tetragonal spinel GeCu2O4, substitutional silicon on the germanium site (SiGe), on 1 of 4 sublattice sites | LDA+U | calculated largest eigenvalue gap in the neighborhood of the Fermi level 0.808 eV | calculated ε(lowest unoccupied) − ε(highest occupied) 0.808 eV
RuLaCa2O6 (Pc), substitutional strontium on the calcium site (SrCa) (6-fold site), on 1 of 8 sublattice sites | DFT-PBEsol (remark: not the ground state) | calculated largest eigenvalue gap in the neighborhood of the Fermi level 0.325 eV | calculated ε(lowest unoccupied) − ε(highest occupied) 0.325 eV
Cd5MgS4Te2 (P3m1), substitutional bromine on the tellurium site (BrTe) (next to 4 Cd), on 1 of 8 sublattice sites | DFT (r2SCAN) | calculated largest eigenvalue gap in the neighborhood of the Fermi level 0.967 eV | calculated ε(lowest unoccupied) − ε(highest occupied) 0.000 eV
CdI2-type SiS2 (P-3m1), Nb substituting for Si, 1 in 9 | DD-r2SCANH | calculated largest eigenvalue gap in the neighborhood of the Fermi level 1.144 eV | calculated ε(lowest unoccupied) − ε(highest occupied) 0.000 eV | total spin moment per cell 1 Bohr magnetons | maximum local spin moment 0.615 Bohr magnetons
YClBr2 (C2/m), Te substituting for Br, 1 in 16 | rVV10 | calculated largest eigenvalue gap in the neighborhood of the Fermi level 1.976 eV | calculated ε(lowest unoccupied) − ε(highest occupied) 0.635 eV
CdAs2 (I4122), Li substituting for Cd, 1 in 8 | hybrid DFT (HSE06) | calculated largest eigenvalue gap in the neighborhood of the Fermi level 1.115 eV | calculated ε(lowest unoccupied) − ε(highest occupied) 0.000 eV [experimental value: undoped CdAs2 (tetragonal, I4122): band gap = 1.0 eV]
KAs4O6Br (P6/mmm), substitutional tin on the arsenic site (SnAs), on 1 of 12 sublattice sites | DD-RSH-CAM (remark: doubtful) | calculated largest eigenvalue gap in the neighborhood of the Fermi level 2.449 eV
NaKTeBr6 (P312), neutral argon interstitial defect (Ar_i), 27-atom host supercell | HISS | calculated largest eigenvalue gap in the neighborhood of the Fermi level 3.431 eV | calculated ε(lowest unoccupied) − ε(highest occupied) 3.431 eV
CaGeO3 wollastonite, substitutional tellurium on the germanium site (TeGe) (site 2 of 3), on 1 of 6 sublattice sites | hybrid DFT (HSE06) | calculated largest eigenvalue gap in the neighborhood of the Fermi level 4.447 eV | calculated ε(lowest unoccupied) − ε(highest occupied) 4.447 eV
GeSi5 (R3) | DFT (LDA) | calculated largest eigenvalue gap in the neighborhood of the Fermi level 0.298 eV | calculated ε(lowest unoccupied) − ε(highest occupied) 0.298 eV
BiYO4 (P2/c) | BEEF-vdW (remark: doubtful: this method may have relaxed the cell to another structure than the given one) | calculated largest eigenvalue gap in the neighborhood of the Fermi level 3.291 eV | calculated ε(lowest unoccupied) − ε(highest occupied) 0.674 eV
orthorhombic MgSiN2 (Pna21), Sb substituting for Mg, 25% Sb | hybrid DFT (HSE06) (remark: doubtful: the cells may differ in a second way, such as a distortion that only some of them made, so their differences needn't come from the stated change) | calculated largest eigenvalue gap in the neighborhood of the Fermi level 0.909 eV | calculated ε(lowest unoccupied) − ε(highest occupied) 0.872 eV [experimental value: undoped MgSiN2 (Pna21): band gap = 5.6 eV (X-ray emission and absorption)]